Relaxed structures from a DFT study of amorphous Ta72Ti18N10; melt-quenched

They can include metastable forms, forms that only their symmetry keeps from distorting, and reference structures, such as a clean host or a free molecule. Many lattices were held, and may come from another functional. Learned potentials proposed many of the starting structures, and made any amorphous part.

A cell of the glass (14 N, 101 Ta and 25 Ti atoms), relaxed in PBEsol with its volume free:
140
Lattice="13.2174 0 0 0 13.2174 0 0 0 13.2174" pbc="T T T"
N 0.524 0.231 0.036
Ti 1.233 2.115 0.062
Ta 2.274 10.159 0.108
Ta 7.164 12.834 0.099
Ta 10.94 9.77 0.229
Ta 11.482 3.869 0.313
Ta 4.987 11.063 0.254
Ta 6.869 6.611 0.677
Ta 3.879 0.127 0.9
Ta 11.888 1.198 0.885
Ta 1.954 7.431 0.856
Ti 9.248 7.978 1.209
Ta 6.002 1.866 1.423
N 10.262 2.577 1.485
Ta 8.735 11.06 1.484
Ti 5.769 4.463 1.571
Ta 2.712 4.72 1.807
Ti 8.567 3.81 1.925
N 4.285 3.246 1.977
Ta 6.614 9.042 2.016
Ta 0.972 12.922 2.028
Ta 9.394 0.748 2.076
Ta 0.004 5.165 2.071
Ta 11.499 11.944 2.091
Ta 10.358 5.759 2.327
Ta 12.232 7.648 2.277
Ta 4.614 6.821 2.447
Ta 0.678 9.856 2.469
Ta 3.031 1.796 2.692
Ta 3.678 9.303 2.689
Ta 0.515 2.44 2.84
Ta 5.714 11.485 2.847
Ta 10.817 9.749 3.137
Ta 7.471 6.072 3.192
Ti 11.136 3.286 3.273
Ti 7.309 0.254 3.372
N 3.297 5.71 3.636
Ta 1.581 7.154 3.595
Ti 2.907 11.615 3.559
Ti 4.547 4.038 3.949
Ta 11.925 0.793 4.031
N 13.054 4.063 3.959
Ta 7.975 10.501 4.122
Ta 4.837 0.55 4.213
Ti 7.072 3.295 4.151
Ta 9.918 12.258 4.201
Ti 9.681 7.612 4.263
Ta 1.818 4.599 4.589
Ta 6.34 8.313 4.578
Ta 12.93 11.331 4.74
Ta 12.121 5.717 4.795
Ta 1.444 0.318 4.88
Ta 8.872 1.629 5.015
Ta 9.393 4.841 4.979
Ta 12.673 8.54 5.084
Ti 3.824 6.875 5.239
Ta 2.223 9.318 5.309
N 8.311 8.8 5.362
Ta 4.832 10.51 5.464
Ta 3.046 2.381 5.636
Ti 6.325 5.653 5.606
Ta 0.051 2.873 5.811
Ta 10.184 9.654 5.894
Ta 6.928 12.589 6.042
Ta 10.794 2.542 6.336
N 0.452 9.955 6.331
Ta 5.962 2.005 6.376
Ta 1.162 6.375 6.485
Ta 4.024 12.961 6.64
Ta 12.324 0.098 6.757
Ta 8.296 7.224 6.753
Ti 7.505 10 6.801
Ta 9.744 12.25 6.802
Ti 7.843 3.918 6.996
Ta 4.468 4.406 7.018
Ti 1.584 11.5 7.049
Ta 11.189 7.339 7.146
Ta 5.494 8.148 7.161
Ta 1.613 1.108 7.621
Ti 12.206 10.543 7.679
Ta 12.493 4.976 7.854
Ti 0.841 8.565 7.947
Ta 8.762 1.481 8.101
Ta 1.85 3.94 8.126
Ti 10.092 4.31 8.153
Ta 3.379 6.615 8.229
Ti 5.415 10.862 8.241
Ta 3.282 9.473 8.258
Ta 3.974 2.076 8.524
Ta 6.442 5.864 8.589
Ti 5.993 0.281 8.727
Ta 12.378 2.187 8.745
Ta 9.835 9.647 8.704
Ta 8.019 11.843 8.771
Ta 6.327 2.894 9.223
Ta 0.243 12.685 9.21
Ta 9.268 6.677 9.264
Ta 3.285 12.576 9.293
Ta 7.4 8.927 9.464
Ta 10.535 12.914 9.48
Ta 12.015 8.099 9.718
Ti 0.954 6.149 9.862
Ta 4.993 8.017 10.059
N 0.839 8.162 10.187
Ta 8.465 4.01 10.275
Ta 4.075 4.617 10.285
N 6.286 4.677 10.347
Ti 1.2 10.222 10.278
Ti 2.203 1.898 10.501
Ta 11.308 5.327 10.49
Ta 7.992 0.778 10.777
Ta 11.645 10.753 10.774
Ta 6.225 11.593 10.841
Ta 10.583 2.294 10.949
Ta 0.097 3.552 10.895
Ta 3.837 10.429 10.964
N 0.268 11.889 11.108
Ta 6.96 6.493 11.202
Ti 2.592 7.823 11.193
Ta 8.875 10.984 11.324
Ta 9.843 8.174 11.439
Ti 12.67 0.579 11.479
Ta 5.06 1.014 11.485
Ta 2.127 12.625 11.905
Ta 6.416 3.644 12.192
Ta 0.073 8.593 12.283
N 3.068 1.234 12.368
N 12.383 2.402 12.361
Ta 1.534 5.138 12.491
Ta 7.265 9.26 12.534
N 6.892 1.6 12.596
Ta 9.244 5.393 12.573
N 8.353 7.375 12.623
Ta 10.193 12.792 12.67
Ta 4.246 5.902 12.818
Ta 8.865 2.292 13.018
Ta 3.827 3.075 13.031
Ta 11.87 6.528 12.951
Ta 4.615 8.475 13.128
Ta 13.03 11.448 13.102

A cell of the glass (14 N, 101 Ta and 25 Ti atoms), relaxed in PBEsol with its volume free:
140
Lattice="13.2192 0 0 0 13.2192 0 0 0 13.2192" pbc="T T T"
Ti 0.352 5.648 0.127
Ti 2.496 10.234 0.142
Ta 4.184 0.363 0.39
Ta 9.317 0.496 0.404
Ti 12.787 9.147 0.44
Ta 6.683 1.386 0.511
Ta 11.1 4.637 0.484
Ta 8.414 6.45 0.529
Ta 0.22 2.768 0.581
Ta 5.454 6.465 0.558
Ta 12.232 0.239 0.69
Ta 8.651 3.319 0.653
N 6.874 8.035 0.891
Ta 10.57 11.258 0.983
Ti 5.928 11.603 1.032
Ta 1.635 13.067 1.048
Ti 4.798 3.431 1.07
Ta 2.706 7.458 1.083
Ti 5.047 9.191 1.238
N 10.706 9.216 1.22
Ta 2.338 4.653 1.544
Ta 10.921 7.17 1.489
Ta 8.445 9.25 1.591
Ti 10.945 2.317 1.883
N 4.491 7.436 2.224
Ta 8.08 12.213 2.207
Ta 0.36 7.339 2.345
Ta 3.042 1.848 2.46
N 1.237 3.114 2.524
Ta 7.012 4.67 2.48
Ta 3.732 11.693 2.602
Ta 12.855 4.516 2.78
Ta 1.584 9.897 2.77
Ta 9.769 4.691 2.911
Ti 6.426 7.613 2.942
Ta 13.026 11.838 2.994
Ta 5.59 0.496 3.101
Ta 4.318 5.541 3.115
Ti 11.489 9.384 3.123
Ta 8.254 1.836 3.166
Ta 10.527 13.043 3.247
Ta 0.104 1.502 3.262
N 7.779 8.914 3.551
Ta 9.039 7.123 3.798
Ti 3.507 8.241 3.79
Ta 6.098 10.405 3.861
Ti 9.083 10.317 4.148
Ta 5.326 3.181 4.254
Ta 11.739 6.626 4.319
Ta 11 2.688 4.366
Ta 2.181 3.551 4.414
Ta 2.148 13.216 4.379
Ta 1.541 6.183 4.479
Ta 7.576 12.512 4.897
Ta 0.29 8.733 4.956
Ta 6.475 5.932 5.105
Ta 3.378 10.567 5.097
Ta 8.402 3.818 5.232
Ta 11.159 11.197 5.405
N 7.584 10.546 5.544
Ti 12.992 4.288 5.611
Ti 7.692 8.555 5.621
Ta 12.481 0.029 5.676
Ta 9.37 0.844 5.75
Ta 4.776 12.815 5.762
Ta 3.923 5.302 5.909
Ti 10.665 8.55 5.923
Ta 6.672 1.61 5.962
Ti 5.063 8.323 6.134
Ta 0.808 10.976 6.224
Ta 0.973 2.03 6.393
Ta 10.618 5.09 6.532
Ta 2.401 7.808 6.546
Ta 3.765 2.299 6.615
Ti 12.904 6.731 6.813
N 6.829 7.279 6.798
Ta 11.297 2.218 6.881
Ta 6.132 3.954 7.034
Ta 6.056 10.661 6.987
Ta 2.278 12.943 7.144
Ta 8.965 10.698 7.186
Ta 8.303 5.931 7.442
Ta 1.852 4.815 7.505
Ta 3.108 10.147 7.746
Ta 5.381 6.459 8.049
Ta 7.251 13.033 7.966
Ta 8.585 2.803 8.071
N 1.321 6.833 8.079
Ta 11.827 10.684 8.15
Ta 10.377 12.944 8.087
N 10.75 3.642 8.198
Ti 7.486 8.5 8.437
Ta 12.99 0.615 8.507
Ta 0.603 8.85 8.499
Ta 12.989 3.516 8.677
Ti 10.742 7.951 8.741
Ta 5.638 1.855 8.843
Ta 4.371 12.244 8.958
Ta 4.086 4.237 9.114
Ta 2.478 1.787 9.212
Ti 10.41 5.237 9.269
Ta 4.943 9.051 9.446
Ti 13.142 6.263 9.466
Ta 2.917 7.006 9.479
Ta 1.009 11.877 9.498
Ta 7.045 4.483 9.605
Ta 10.787 2.055 9.73
Ta 6.93 10.878 9.794
N 4.222 0.83 10.119
Ta 9.588 10.328 10.052
Ta 8.831 13.094 10.347
Ta 8.695 7.161 10.578
Ta 2.34 9.974 10.55
Ta 1.64 4.339 10.682
N 10.424 8.447 10.678
Ti 5.732 6.57 10.773
Ta 12.339 9.511 10.77
Ta 11.374 12.466 10.972
Ta 7.791 2.218 11.114
Ta 0.269 1.295 11.211
Ta 5.935 13.162 11.211
Ti 12.271 4.115 11.294
Ta 4.726 2.498 11.441
N 0.131 5.88 11.386
Ta 2.849 12.954 11.36
Ta 9.372 4.519 11.49
Ta 11.375 6.77 11.718
Ti 1.195 7.648 11.704
Ta 4.837 10.794 11.837
Ta 3.954 8.167 11.988
N 7.769 0.303 12.148
Ta 3.587 5.319 12.132
Ta 6.922 8.804 12.116
N 0.835 9.665 12.1
Ta 10.887 2.092 12.341
Ti 0.352 11.631 12.298
Ta 6.645 4.412 12.437
Ta 8.107 11.331 12.526
Ti 9.962 9.005 12.553
Ta 2.491 2.502 12.675

A cell of the glass (14 N, 101 Ta and 25 Ti atoms), relaxed in PBEsol with its volume free:
140
Lattice="13.2258 0 0 0 13.2258 0 0 0 13.2258" pbc="T T T"
Ti 10.629 2.546 0.027
Ta 2.317 3.382 0.141
Ta 12.558 7.593 0.077
N 10.397 0.469 0.224
Ta 7.253 11.675 0.207
Ta 2.845 10.431 0.622
Ti 9.861 11.75 0.635
Ta 4.966 3.314 0.79
Ta 6.061 0.79 0.934
Ta 7.728 3.12 0.945
Ti 11.306 5.302 1.007
N 9.991 9.744 0.974
Ta 0.432 12.002 0.964
Ta 3.021 0.295 1.071
Ta 1.224 5.831 1.081
Ti 12.812 3.289 1.298
Ta 8.711 5.377 1.485
Ta 10.076 7.711 1.61
Ti 11.826 0.631 1.659
Ta 8.851 0.806 1.682
Ta 6.831 7.848 1.67
Ta 1.217 8.932 1.74
Ti 3.964 7.63 1.905
N 1.385 3.867 2.017
Ta 5.349 10.573 1.967
Ta 11.794 10.077 2.141
Ti 6.01 5.16 2.516
Ta 1.348 1.705 2.63
Ta 10.277 2.972 2.648
Ta 8.68 9.866 2.688
Ti 12.613 7.273 2.793
Ta 3.172 4.491 2.967
Ta 2.264 11.8 3.115
Ta 7.235 12.222 3.19
Ta 3.94 1.725 3.416
Ta 10.398 12.193 3.453
Ta 6.536 1.971 3.612
Ta 0.283 4.616 3.699
Ti 10.755 5.484 3.714
Ta 2.021 7.023 3.699
Ti 3.563 9.378 3.841
Ta 8.165 6.832 3.95
Ta 13.057 12.288 4.012
Ta 6.369 9.136 4.116
Ta 8.183 4.139 4.181
Ti 12.574 1.818 4.26
Ta 4.573 12.246 4.284
Ta 10.565 8.122 4.44
Ta 0.627 9.404 4.376
Ta 8.882 0.941 4.509
Ta 4.838 6.759 4.781
Ti 1.937 0.299 5.325
Ta 1.979 2.842 5.305
Ta 10.591 3.054 5.396
Ta 4.903 4.107 5.364
Ta 8.65 11.173 5.434
N 6.735 7.518 5.517
Ta 11.543 10.362 5.475
Ta 12.961 6.966 5.574
Ta 2.27 5.381 5.814
Ta 6.538 0.046 5.852
Ta 2.398 10.786 5.94
Ti 11.034 13.199 5.968
Ta 8.506 8.467 6.276
Ta 5.734 10.515 6.301
N 9.627 1.516 6.434
Ta 4.437 1.751 6.356
Ta 9.955 5.586 6.364
Ta 2.654 8.029 6.386
Ta 7.784 2.682 6.55
Ta 12.747 4.31 6.534
Ta 7.038 5.626 6.541
Ta 13.132 1.764 7.065
N 7.367 11.614 7.056
N 1.866 12.419 7.116
Ta 4.032 12.479 7.188
N 11.857 6.035 7.288
Ti 13.054 12.201 7.264
Ta 0.175 9.335 7.412
Ta 8.779 13.156 7.489
Ti 5.96 7.919 7.576
Ta 11.196 7.93 7.736
N 2.282 9.617 7.784
Ti 10.427 10.683 7.793
Ti 10.588 2.407 8.021
Ta 2.516 3.704 8.073
Ta 3.93 6.091 8.074
Ta 0.716 6.313 8.149
Ti 2.254 0.836 8.181
Ta 5.662 3.766 8.199
N 9.39 8.869 8.182
Ti 7.726 9.968 8.495
Ta 4.276 9.877 8.555
Ta 8.709 6.864 8.668
Ta 6.294 12.349 8.722
N 1.021 2.201 8.788
Ta 8.586 4.152 8.815
Ta 1.736 11.312 8.987
Ta 4.814 1.624 9.31
Ta 11.05 5.453 9.268
Ta 7.944 1.552 9.419
Ta 10.68 13.08 9.415
Ta 13.091 3.726 9.505
Ta 1.913 8.388 9.489
Ta 6.445 5.576 9.802
Ta 12.315 10.655 9.831
Ta 13.111 0.65 9.856
Ta 3.921 12.53 10.115
Ti 9.892 8.973 10.157
Ta 4.387 7.426 10.511
Ta 12.693 7.57 10.543
Ta 2.064 2.421 10.622
Ta 1.894 5.558 10.646
N 8.07 9.702 10.621
Ta 10.915 2.458 10.663
Ti 7.208 7.85 10.796
Ta 6.107 10.492 10.815
Ti 8.766 11.669 10.767
Ta 4.228 4.221 10.896
Ti 3.277 10.068 11.099
Ti 6.382 0.092 11.29
Ta 6.57 2.889 11.46
Ta 8.915 4.341 11.628
Ti 1.76 12.587 11.766
Ta 12.534 4.764 11.989
Ta 10.148 6.781 11.98
Ta 0.623 10.046 12.003
Ta 8.796 0.945 12.113
Ta 4.052 1.481 12.125
N 0.622 6.401 12.101
Ta 11.73 12.734 12.068
Ta 2.231 7.822 12.447
Ta 11.221 9.741 12.436
Ta 0.353 1.541 12.67
Ta 6.58 5.679 12.694
N 7.063 7.723 12.815
Ta 5.167 8.761 12.84
Ta 8.448 9.295 12.785
Ta 4.622 11.887 12.753
Ta 3.917 5.783 13.224
